* orthorhombic Ti3WSi8 (C222, no. 21), V_Si^0 center (next to 5 Si, 4 Ti and 1 W), 24-atom supercell, referenced to the pure elements: revTPSS (remark: doubtful: it includes the strain energy of another functional's geometry) formation energy E_f 2.55 eV
* trigonal Ge3Si7C2 (P3m1, no. 156), V_Ge^0 center (next to 4 Si), 48 atoms per supercell: GFN1-xTB (tight binding) density of states within about 0.4 eV of the Fermi energy 0.209 states/eV per atom
* Mo3GaB3 (Imm2): HSE12s (remark: doubtful: it includes the strain energy of another functional's geometry) alloy formation enthalpy from the Immm parent compounds Mo3B4 and Mo3Ga4 21.14 meV/atom
* monoclinic InGaSSe (Cm, no. 8), 2D form, 3L: r²SCAN+D4 calculated bandgap 1.77 eV
* tetragonal MgYPt2 (P4/mmm, no. 123): HSE12+SOC calculated bandgap 0.00 eV
* monoclinic Sc4InAl2N7 (Cm, no. 8): DFT-r2SCAN lattice parameter a 13.58 Å, b-axis lattice constant 3.115 Å, lattice constant c 7.658 Å
* antiferroelectric potassium cyanide, S_N center, substituted fraction x = 1/8: DFT-HSE06 calculated largest gap near EF 3.133 eV, calculated energy separation between the highest filled and lowest empty states 1.650 eV, total spin moment per cell 1 μB, maximum spin magnetic moment on a single atom 0.358 μB
* stannite-type Cu2CdSnTe4: WC calculated energy separation between the highest filled and lowest empty states 0.000 eV
* M'-yttrium tantalate (P2/c, no. 13), Ir_Ta center, substituted fraction x = 1/4: MACE-MPA-0+D3(BJ) (machine-learned potential) substitution energy E_sub 9.06 eV
* Ba2Mg4SbAsBi2 (Cm): DFT-HSE06 alloy formation enthalpy from the P3m1 parent compounds BaMg2SbBi and BaMg2AsBi 3.307 meV/atom
* Ti3Co5B2 (P4/mbm): optPBE-vdW density of states within about 0.4 eV of the Fermi energy 0.710 states/eV per atom
* TiNiGe2 (P4/nmm): MACE-MPA-0 (machine-learned potential) single-crystal elastic constant C44 85.30 GPa, Poisson's ratio (Hill) 0.275, vL (polycrystal) 5.427 km s⁻¹, transverse elastic wave velocity in the polycrystal 3.022 km s⁻¹, Debye temperature (elastic) 407.4 K
* rhombohedral In2AuCoSb2 (11-20) (R-3m, no. 166), thickness t = 4.4 Å: DFT-PBEsol density of states within about 0.2 eV of the Fermi energy 0.563 states/eV per atom
* tetragonal Ti3TaRu2 (110) (P4/mmm, no. 123), thickness t = 6.5 Å: r²SCAN+SOC E_surf 2.56 J/m^2
* tetragonal WIr (110) (P4/mmm, no. 123), thickness t = 11.7 Å: r²SCAN+SOC density of states within about 0.2 eV of the Fermi energy 0.657 states/eV per atom
* Fe2Ni7 (P-31m): DFT-HSE06 density of states within about 0.4 eV of the Fermi energy 0.218 states/eV per atom, spin polarization P close to the Fermi level -27.85 %, maximum spin magnetic moment on a single atom 3.280 μB
* monoclinic Mg7PbGe4 (Cm, no. 8), two widely spaced dopants: DFT-r2SCAN density of states within about 0.4 eV of the Fermi energy 0.220 states/eV per atom
* rhombohedral Mg2Rh3Ge2 (10-11) (R-3m, no. 166), thickness t = 3.6 Å: DFT-r2SCAN density of states within about 0.2 eV of the Fermi energy 0.684 states/eV per atom
* trigonal YF3 (yttrium fluoride) (P-3c1, no. 165): DFT-HSE06 calculated bandgap 9.98 eV
* CuInS2 (Pnma), (010) surface, 9.5 Å film: DFT-PBEsol electron affinity (EA) 4.74 eV; vs measured: CuInS2 (chalcopyrite, I-42d): electron affinity = 4.04 eV
* tetragonal Ni4AuAl3 (P4/mmm, no. 123): DFT-r2SCAN lattice parameter a 3.913 Å, lattice constant c 6.412 Å
* monoclinic RhAgP2O8 (C2/m, no. 12), V_P^0 center, 36-atom supercell, referenced to the pure elements: MACE-MPA-0 (machine-learned potential) formation energy E_f 9.29 eV
* fcc aluminum (001), thickness t = 10.0 Å: EAM (force field) E_surf 0.94 J/m^2; vs measured: Al (Fm-3m): mean surface energy = 1.08 J/m² (polycrystal)
* SnGe5 (Pmm2), neutral Ge-on-Sn antisite, 24-atom cell: vdW-DF3-opt1 density of states within about 0.4 eV of the Fermi energy 0.073 states/eV per atom
* trigonal TiNb3C2As2 (11-20) (P3m1, no. 156), thickness t = 6.5 Å: DFT-HSE06 density of states within about 0.2 eV of the Fermi energy 0.333 states/eV per atom
* tetragonal SrMnNiAs2 (I-4m2, no. 119): DFT-PBEsol lattice parameter a 3.979 Å, lattice constant c 11.65 Å, mass density 6.320 g/cc, average distance from each atom to its closest neighbor 2.547 Å, min. internuclear distance 2.372 Å
* orthorhombic CsRb3Ge2Cl6Br2 (Amm2, no. 38): N12-SX calculated bandgap 2.42 eV
* LiNbO3-type magnesium titanate (R3c, no. 161), Br_O center, substituted fraction x = 1/24: SCAN+rVV10 total spin moment per cell 1 μB, maximum spin magnetic moment on a single atom 0.718 μB
* monoclinic IrCo2 (C2/m, no. 12): GAM density of states within about 0.2 eV of the Fermi energy 0.889 states/eV per atom, spin polarization P close to the Fermi level -58.43 %, maximum spin magnetic moment on a single atom 1.962 μB
* tetragonal ZrTa2Si2 (P4/mbm, no. 127): MACE-MPA-0 (machine-learned potential) Hill shear modulus 109.9 GPa, Young's modulus (Voigt–Reuss–Hill average) 269.2 GPa, single-crystal elastic constant C11 291.7 GPa, single-crystal elastic constant C12 68.34 GPa, single-crystal elastic constant C13 116.1 GPa, single-crystal elastic constant C33 286.9 GPa
* MoIr6Rh (P-6m2), neutral Ir vacancy (site 1 of 2), 24-atom cell: PBEsol+DMFT maximum long-time d-shell magnetic moment in the paramagnetic phase 0.108 μB, largest equal-time local magnetic moment of any d shell 1.769 μB
* NbW3S6Se2 (Imm2), Sb substituting for Se, 1 in 4: r²SCAN+D3(BJ) substitution energy E_sub 2.30 eV